Computed values

A-site-ordered spinel LiFeCr4O8 | r²SCAN+U | NV (300 K): 2.2e+20 cm⁻³ | energy offset ΔE to the next same-spin valence band: 0.21 eV | absolute energy difference between the majority- and minority-spin VBMs: 0.33 eV
Na2CdSn [P63/mmc] | HSE06 | calculated SOC-corrected band gap: 0.00 eV
ScNb3(PO4)6 [R3] | r2SCAN | compression modulus: 66 GPa
NaPdUSe3 [Cmcm] | HSE06 | calculated energy gap: 0.5 eV